Calculated properties

[r²SCAN+U] YFeF6 (space group R-3): n(Y 4d) per atom summed over filled states = 0.9, Y 4d-band center vs. VBM (occupied states) = -2.28 eV, n(Fe 3d) per atom summed over filled states = 5.5, Fe 3d-band center vs. VBM (occupied states) = -4.73 eV, n(F 2p) per atom summed over filled states = 5.6, F 2p-band center vs. VBM (occupied states) = -1.74 eV